Simulation summary

DFT-LDA gives CaSn2Te3 [Immm] (remark: doubtful) a hole mass (harmonic mean over directions) of 0.105 m_e.

r2SCAN meta-GGA gives orthorhombic Cs2PdSe2 [Pbam] a hole mass (harmonic mean over directions) of 0.989 m_e, a shear modulus (Hill average) of 11.19 GPa, a Young's modulus (Hill average) of 29.59 GPa, a Poisson's ratio (Hill average) of 0.323, a longitudinal speed of sound in a polycrystal of 2.823 km/s and a transverse speed of sound in a polycrystal of 1.445 km/s.

DFT (PBEsol) predicts that rhombohedral RbBrF2 [R-3m] has a hole mass (harmonic mean over directions) of 2.726 m_e, an elastic constant C11 of 20.75 GPa, an elastic constant C12 of 11.39 GPa, an elastic constant C13 of 12.80 GPa and an elastic constant C33 of 22.61 GPa.

DFT (PBEsol) predicts that trigonal Al2BP2As [P3m1] has a hole mass (harmonic mean over directions) of 0.281 m_e, a shear modulus (Hill average) of 54.62 GPa, a Young's modulus (Hill average) of 137.3 GPa, an elastic constant C11 of 167.2 GPa and an elastic constant C12 of 50.50 GPa.

DFT (PBEsol) gives orthorhombic Li2PbS2Se [Cmc21] a hole mass (harmonic mean over directions) of 0.665 m_e.

r2SCAN meta-GGA gives tetragonal Tl2SeBr6 [I4/m] (remark: doubtful) a hole mass (harmonic mean over directions) of 1.532 m_e.

r2SCAN+D3(BJ) gives orthorhombic InGaS2Se [Cmc21] a hole mass (harmonic mean over directions) of 0.840 m_e.

DFT (PBEsol) gives NaTl2CrCl6 [P-3m1] (remark: doubtful) a hole mass (harmonic mean over directions) of 3.098 m_e.

SCAN+rVV10 predicts that In3GaAl2P6 [Cm] has a hole mass (harmonic mean over directions) of 0.265 m_e.

DFT (PBEsol) gives tetragonal Sc2Ag2Cr3WO16 [P-4m2] a hole mass (harmonic mean over directions) of 2.188 m_e and an energy of mixing from ScAgCr2O8 and ScAgW2O8 in the I-4m2 structure of -16.91 meV/atom.

r2SCAN+D3(BJ) gives rhombohedral BiSbSeTe2 [R-3m] a hole mass (harmonic mean over directions) of 0.145 m_e.

DFT-LDA predicts that a sheet of AgCrO3F [C2/m] (2 layers) (remark: doubtful) has a hole mass (harmonic mean over directions) of 7.237 m_e.

HISS predicts that orthorhombic In4Te3S [Fmm2] has a hole mass (harmonic mean over directions) of 0.292 m_e.

DFT (PBEsol) gives AlAsO4 [Cmmm] a hole mass (harmonic mean over directions) of 1.243 m_e, a shear modulus (Hill average) of 145.4 GPa, a Young's modulus (Hill average) of 357.7 GPa, a Poisson's ratio (Hill average) of 0.230 and a longitudinal speed of sound in a polycrystal of 9.034 km/s.

revTPSS gives a sheet of MoTe2 [P-6m2] (1 layer) a hole mass (harmonic mean over directions) of 0.651 m_e.

r2SCAN meta-GGA gives monoclinic Cd2Hg2ZnSe4S [Cm] a hole mass (harmonic mean over directions) of 0.128 m_e and an energy of mixing from Cd2Hg2ZnS5 and Cd2Hg2ZnSe5 in the Cm structure of 4.277 meV/atom.